Simulation summary

v2-sregTM run on cubic RhNi₇ in Fm3̄m, under biaxial strain of -0.8% in the (001) plane finished: net moment = 0.70 μB/atom